DFT results

chalcopyrite ZnSnP2 (space group I-42d), Sn(Zn) center, at the allowed chemical potentials that minimize its formation energy by r2SCAN with HSE06 band edges => formation energy with Fermi level in mid gap 0.89 eV
FeSiO3 (space group C2/c), (110) surface, ending in O over Fe by r2SCAN+U => tensile surface stress averaged over directions 1.6 N/m